First-principles data

| Compound | Case | Functional | Remark | Result |
|---|---|---|---|---|
| InAlP2 (P-4m2) with Ge on 6.25% of the P sites (1.4×10²¹ cm⁻³) | ordered alloy, periodic array of neutral dopants, at the undoped r2SCAN lattice, no spin-orbit coupling | HSE06 on r²SCAN geometries | not checked against measurements; its carriers are neither clearly free nor bound; the valence band edge is ill-defined | energy shift on doping of the lowest component of the split valence band maximum in the minority-spin channel -0.306 eV; minority-spin spectral weight of the lowest VBM sublevel 23 %; doping-induced energy shift of the second-lowest VBM sublevel, minority spin 0.253 eV; minority-spin spectral weight carried by the second-lowest level arising from the splitting of the valence band maximum (VBM) 42 %; doping shift of the third-lowest component of the split valence band edge, minority spin 0.928 eV; percentage spectral weight of the third-lowest split VBM level, minority spin 26 % |
| InAlP2:C (P-4m2, 12.5% of In sites, [C] = 1.4×10²¹ cm⁻³) | chemically ordered alloy, neutral supercell dopants, host r2SCAN lattice constants, m site symmetry, SOC neglected | HSE06 on r²SCAN geometries | not checked against measurements; another form is close in energy, and other methods may prefer it | energy shift on doping of the lowest component of the split valence band maximum in the minority-spin channel -0.170 eV; minority-spin spectral weight of the lowest VBM sublevel 14 %; doping-induced energy shift of the second-lowest VBM sublevel, minority spin -0.020 eV; minority-spin spectral weight carried by the second-lowest level arising from the splitting of the valence band maximum (VBM) 40 %; doping shift of the third-lowest component of the split valence band edge, minority spin 0.368 eV; percentage spectral weight of the third-lowest split VBM level, minority spin 23 % |
| SiGe (F-43m) with Cd on 6.25% of the Si sites (1.5×10²¹ cm⁻³) | ordered alloy, periodic array of neutral dopants, at the undoped r2SCAN lattice, no spin-orbit coupling | TASK on r²SCAN geometries | not checked against measurements | change in energy with doping of the lowest level arising from valence band edge splitting -0.821 eV; spectral weight carried by the lowest component of the split valence band maximum 24 %; change in energy with doping of the next-to-lowest level arising from valence band edge splitting 0.547 eV; spectral weight w of the second-lowest-lying state split from the VB edge 71 % |
| Tl-doped Si3Ge (P-4m2, 3.12% of Ge sites substituted, 3.8×10²⁰ cm⁻³) | ordered alloy, periodically repeated neutral dopants, lattice constants fixed at the undoped r2SCAN values, no SOC | HSE06 on r²SCAN geometries | not checked against measurements | change in energy with doping of the lowest level arising from valence band edge splitting -0.348 eV; spectral weight carried by the lowest component of the split valence band maximum 24 %; change in energy with doping of the next-to-lowest level arising from valence band edge splitting 0.196 eV; spectral weight w of the second-lowest-lying state split from the VB edge 75 % |
| γ-InSe (R3m) doped with As on 2% of the Se sites (3.4×10²⁰ cm⁻³) | bulk vdW solid, neutral dopant array, 3-fold In-coordinated site in the lower half of the layer (z), undoped-host lattice parameters from r2SCAN+rVV10, site point group 3m, SOC off | TASK on r²SCAN+rVV10 geometries | not checked against measurements; another form is close in energy, and other methods may prefer it | change in energy with doping of the lowest level arising from valence band edge splitting -0.502 eV; spectral weight carried by the lowest component of the split valence band maximum 10 %; change in energy with doping of the next-to-lowest level arising from valence band edge splitting 0.107 eV; spectral weight w of the second-lowest-lying state split from the VB edge 90 % |
| BP (F-43m) with O replacing 1.56% of the P atoms (6.7×10²⁰ cm⁻³) | neutral dopants in a periodic supercell, lattice constants fixed at the undoped r2SCAN values, 3m site symmetry, without SOC | DFT (r2SCAN) | not checked against measurements | shift due to doping of the lowest-energy majority-spin level arising from the splitting of the valence band maximum (VBM) -0.107 eV; spectral weight carried by the lowest level split from the top of the valence band, for majority spin 23 %; ΔE_VBM (doped − undoped, 2nd-lowest sublevel, maj. spin) -0.057 eV; spectral weight of the 2nd-lowest sublevel of the split VB edge for majority spin 64 %; majority-spin doping shift of the third-lowest VBM split level 0.328 eV; spectral weight of level 3 (third-lowest in energy) of the split valence band edge, majority spin 9 % |
| Sb-substituted 2H-MoTe2 (P63/mmc, 6.25% of the Te sublattice, 1.6×10²¹ dopants/cm³) | bulk layered structure, periodically repeated neutral impurities, r2SCAN+rVV10 lattice of the pure host, spin-orbit coupling not included | TASK on r²SCAN+rVV10 geometries | not checked against measurements | change in energy with doping of the lowest level arising from valence band edge splitting -0.376 eV; spectral weight carried by the lowest component of the split valence band maximum 24 %; change in energy with doping of the next-to-lowest level arising from valence band edge splitting 0.317 eV; spectral weight w of the second-lowest-lying state split from the VB edge 70 % |
| Cd-doped GaAlAs2 (P-4m2, 3.12% of Al sites substituted, 3.4×10²⁰ cm⁻³) | ordered alloy, periodically repeated neutral dopants, lattice constants fixed at the undoped r2SCAN values, no SOC | DFT (r2SCAN) | not checked against measurements | change in energy with doping of the lowest level arising from valence band edge splitting -0.294 eV; spectral weight carried by the lowest component of the split valence band maximum 15 %; change in energy with doping of the next-to-lowest level arising from valence band edge splitting 0.096 eV; spectral weight w of the second-lowest-lying state split from the VB edge 83 % |